Ti4WIr3 (Im-3m) | GGA-PBEsol | ωln including spin–orbit interaction: 14.0 meV | intrinsic London penetration depth including spin-orbit interaction: 68 nm | clean-limit coherence length with SOC: 59 nm | superconducting gap variation over the Fermi surface with SOC: 60 % | electron–phonon coupling constant times mean square phonon energy, including spin–orbit coupling: 236 meV²
Na4Sn (I4/m) | GGA-PBEsol | ωln including spin–orbit interaction: 8.6 meV | electron–phonon coupling constant times mean square phonon energy, including spin–orbit coupling: 25 meV²